Computed values

| Formula | Space group | Case | Method | Result |
|---|---|---|---|---|
| MgGa2Te4 | R-3m | at 300 K | r²SCAN+rVV10 | κ_lat 4.7 W m⁻¹ K⁻¹; k_L (no isotope scattering) 4.8 W m⁻¹ K⁻¹; lattice thermal conductivity at a grain size of 100 nm 3.0 W m⁻¹ K⁻¹; lattice thermal diffusivity 3.7 mm²/s; C_V 1.29 MJ/(m³ K); heat-capacity-weighted relative anharmonic linewidth (% of phonon frequency) 1.6 |
| Gd3ZnAlS7 | P63 | at 300 K | r2SCAN | κ_L along a 1.2 W m⁻¹ K⁻¹; κ_L along b 1.2 W m⁻¹ K⁻¹; lattice thermal conductivity along [001] 2.1 W m⁻¹ K⁻¹ |
| Tb3Si2S8I | C2/c | at 600 K | r2SCAN | κ_lat 0.52 W m⁻¹ K⁻¹; k_L (no isotope scattering) 0.53 W m⁻¹ K⁻¹; lattice thermal conductivity at a grain size of 100 nm 0.50 W m⁻¹ K⁻¹; lattice thermal diffusivity 0.30 mm²/s; C_V 1.77 MJ/(m³ K); heat-capacity-weighted relative anharmonic linewidth (% of phonon frequency) 7.4 |
| lithium magnesium nitride | Pnma | at 300 K | r2SCAN | κ_lat 9.9 W m⁻¹ K⁻¹; k_L (no isotope scattering) 10 W m⁻¹ K⁻¹; lattice thermal conductivity at a grain size of 100 nm 7.4 W m⁻¹ K⁻¹; lattice thermal diffusivity 3.4 mm²/s; C_V 2.92 MJ/(m³ K); heat-capacity-weighted relative anharmonic linewidth (% of phonon frequency) 2.6 |